compound, space group, system, method, result
CoCuAl2, P4/mmm, -, PBE, net moment 0.12 μB per atom
ZnIn6SnN8, P3m1, cell parameters taken from ZnIn6GeN8, mBJ, calculated smallest direct gap 0.497 eV